RhSi (Pnma, no. 62), isolated 0.93 nm thick (010) slab, 6 atomic layers, 300 K, current along [100]
functional: DFT-r2SCAN
remark: not checked against measurements
ballistic conductance per width: 3.21 G₀/nm
ballistic conductance per cross-sectional area: 0.268 ×10¹⁵ S/m²
ratio to the bulk's ballistic conductance per area: 2.30
ratio to the bulk's conductivity (at the same constant relaxation time): 3.86